Computed values

Formula & Case & Functional & Remark & Result \\
\hline
MgCp2 adsorbed on Si(100)-(2×1), with one OH and one H on each dimer, and every OH on the same side of the row & coverage 0.85 per nm², intact & r2SCAN+rVV10 & - & shortest Mg_ads–O_surf bond distance 2.21 Å; maximum change in Mg–C bond length upon adsorption 0.168 Å; largest C-C bond length change upon adsorption 0.010 Å \\
MgCp2 adsorbed on Ir(111), with a quarter layer of O in fcc hollows (2×2) & undissociated, 0.98 molecules/nm² & vdW-DF2 & partly dissociated, with a bond stretched by over 18% & shortest Mg_ads–O_surf bond distance 2.00 Å \\
MgCp2 adsorbed on amorphous HfO2 with 6.7 OH per nm² & coverage 0.84 per nm², intact & r2SCAN+rVV10 & partly dissociated, with a bond stretched by over 18%; one small patch, and a learned potential made the glass & shortest Mg_ads–O_surf bond distance 2.03 Å; maximum change in Mg–C bond length upon adsorption 1.411 Å; largest C-C bond length change upon adsorption -0.015 Å \\
MgCp2 adsorbed on β-Si3N4(0001) with 6.0 OH and 6.0 NH per nm² & undissociated, 0.67 molecules/nm² & r2SCAN+rVV10 & the surface is metastable, as it has a lower form & shortest Mg_ads–O_surf bond distance 2.17 Å; maximum change in Mg–C bond length upon adsorption 0.192 Å; largest C-C bond length change upon adsorption -0.015 Å \\